First-principles data

r2SCAN+U run on triclinic Fe8Si3O16 (space group P1, no. 1) finished: density = 4.69 g/cm3
r2SCAN+rVV10 run on rhombohedral GdBiTe3 (space group R3m, no. 160) finished: density = 7.13 g/cm3, formation energy ΔEcp relative to the most competing phases = 30 meV/atom, cohesive energy = 3.80 eV per atom
r2SCAN run on trigonal Na3Sb3O8 (space group P-3, no. 147) finished: density = 4.32 g/cm3, formation energy ΔEcp relative to the most competing phases = 298 meV/atom, cohesive energy = 3.84 eV per atom
r2SCAN+rVV10 run on CsHgCl3 (space group C2/c) finished: density = 4.78 g/cm3, cohesive energy = 2.58 eV per atom
r2SCAN run on monoclinic IrGe3P3 (space group Cm, no. 8) finished: density = 6.67 g/cm3, formation energy ΔEcp relative to the most competing phases = 70 meV/atom, cohesive energy = 4.49 eV per atom
r2SCAN run on orthorhombic Gd2NiSi2 (space group Amm2, no. 38) finished: density = 7.08 g/cm3, formation energy ΔEcp relative to the most competing phases = 16 meV/atom, cohesive energy = 5.20 eV per atom, total DOS at the Fermi energy = 0.54 per eV per atom
r2SCAN run on cubic lithium orthotitanate (space group P-43m, no. 215) finished: density = 2.73 g/cm3, formation energy ΔEcp relative to the most competing phases = 87 meV/atom, cohesive energy = 4.98 eV per atom
r2SCAN run on TaNi (space group Pm-3m) finished: density = 13.91 g/cm3, cohesive energy = 6.35 eV per atom, total DOS at the Fermi energy = 0.851 per eV per atom
PBE run on orthorhombic KLi2P (space group Pmmn, no. 59) finished: density = 1.59 g/cm3, formation energy ΔEcp relative to the most competing phases = -8 meV/atom, cohesive energy = 2.46 eV per atom
r2SCAN run on monoclinic CaAlSi (space group P2_1/c, no. 14) finished: density = 2.38 g/cm3, formation energy ΔEcp relative to the most competing phases = 60 meV/atom, cohesive energy = 3.83 eV per atom, total DOS at the Fermi energy = 0.39 per eV per atom
r2SCAN run on tetragonal Ta6Fe2Ni (space group I4/mcm, no. 140) finished: density = 14.94 g/cm3, formation energy ΔEcp relative to the most competing phases = 48 meV/atom, cohesive energy = 6.94 eV per atom, total DOS at the Fermi energy = 0.76 per eV per atom
r2SCAN run on BaNi4Si4 (space group I4/m) finished: density = 5.89 g/cm3, cohesive energy = 4.84 eV per atom, total DOS at the Fermi energy = 0.49 per eV per atom
r2SCAN+D4 run on β-silver mercuric iodide finished: density = 5.92 g/cm3, formation energy ΔEcp relative to the most competing phases = -1 meV/atom; vs experimental value: density = 6.1 g/cm³ (tetragonal)
r2SCAN run on orthorhombic SrZn2P2 (space group Pnma, no. 62) finished: density = 4.66 g/cm3, formation energy ΔEcp relative to the most competing phases = 22 meV/atom, cohesive energy = 3.12 eV per atom
r2SCAN+rVV10 run on cubic Rb2RhCl6 (space group Fm-3m, no. 225) finished: density = 3.49 g/cm3, formation energy ΔEcp relative to the most competing phases = -19 meV/atom, cohesive energy = 3.24 eV per atom, total DOS at the Fermi energy = 0.73 per eV per atom
r2SCAN run on tetragonal Fe2NiRh4Sn (space group I4/mmm, no. 139) finished: density = 10.46 g/cm3, formation energy ΔEcp relative to the most competing phases = 13 meV/atom, cohesive energy = 5.12 eV per atom, total DOS at the Fermi energy = 0.70 per eV per atom
PBE run on monoclinic HfZrI4 (space group P2/m, no. 10) finished: density = 6.10 g/cm3, formation energy ΔEcp relative to the most competing phases = 189 meV/atom, cohesive energy = 3.63 eV per atom, total DOS at the Fermi energy = 0.49 per eV per atom
r2SCAN run on rhombohedral Th6Ni5Bi5Sb3 (space group R3m, no. 160) finished: density = 9.35 g/cm3, formation energy ΔEcp relative to the most competing phases = 285 meV/atom, cohesive energy = 4.66 eV per atom, total DOS at the Fermi energy = 0.30 per eV per atom
r2SCAN run on Mn2VSi (space group Fm-3m) finished: density = 7.03 g/cm3, formation energy ΔEcp relative to the most competing phases = -23 meV/atom, cohesive energy = 4.35 eV per atom, total DOS at the Fermi energy = 0.44 per eV per atom
r2SCAN+U+rVV10 run on tetragonal Tl2TiCl5 (space group P4/mmm, no. 123) finished: density = 4.55 g/cm3, formation energy ΔEcp relative to the most competing phases = 35 meV/atom
r2SCAN+rVV10 run on monoclinic Te2S7 (space group C2, no. 5) finished: density = 3.33 g/cm3, cohesive energy = 2.91 eV per atom
r2SCAN run on rhombohedral sodium yttrium sulfide (space group R-3m, no. 166) finished: density = 3.23 g/cm3, formation energy ΔEcp relative to the most competing phases = -163 meV/atom, cohesive energy = 4.92 eV per atom
r2SCAN+rVV10 run on Na2AgSb (space group Cmcm) finished: density = 4.46 g/cm3, formation energy ΔEcp relative to the most competing phases = -30 meV/atom, cohesive energy = 2.48 eV per atom
r2SCAN+rVV10 run on hexagonal Ca3Ac2Sn3 (space group P6_3/mcm, no. 193) finished: density = 5.33 g/cm3, formation energy ΔEcp relative to the most competing phases = 51 meV/atom, cohesive energy = 3.86 eV per atom, total DOS at the Fermi energy = 0.13 per eV per atom